Simulation summary

| Crystal | Space group | Case | Theory | Remark | Result |
|---|---|---|---|---|---|
| unmodified TiN (100) surface | - | ordered monolayer of the sulfonic acid C8H18O3S (R-SO3H → RSO3* + ½ H2, R = octyl), 3.2 × 10¹⁴ molecules/cm², 2 per cell | optB88-vdW on rev-vdW-DF2 geometries | not checked against measurements | ΔE_rxn per molecule (vs uncoated surface + gas, negative if favourable) -3.71 eV |
| C on O's site near the interface of amorphous HfO2 on amorphous In2O3 | - | 2.3 Å into the amorphous In2O3 from interface 1 | DFT-HSE06 | one site in one model; shallow levels aren't counted; includes a wider rearrangement of the stack; a lower state of another sort isn't counted | Fermi-level-independent charge state in the band gap of amorphous In2O3 6 e |
| HfSi2 (hafnium disilicide) | #63 | freestanding (010) thin film (t = 3.89 nm), 26 atomic planes, both surfaces ending in Si 2.10 Å above the adjacent Hf plane as cut | DFT-r2SCAN | this method missed its lab check on elements' work functions | Φ 5.34 eV |
| gaseous InCl3(AsH3) | - | name: (arsine)trichloroindium | G0W0@ωB97X-D3(BJ)//ωB97X-D3(BJ) | not checked against measurements | electron binding energy of occupied level 2, numbered downward from the highest with degenerate levels taken together 11.4 eV; electron binding energy of occupied level 3, numbered downward from the highest with degenerate levels taken together 12.5 eV; electron binding energy of occupied level 4, numbered downward from the highest with degenerate levels taken together 12.7 eV; electron binding energy of occupied level 5, numbered downward from the highest with degenerate levels taken together 15.2 eV; electron binding energy of occupied level 6, numbered downward from the highest with degenerate levels taken together 15.2 eV; electron binding energy of occupied level 7, numbered downward from the highest with degenerate levels taken together 22.7 eV |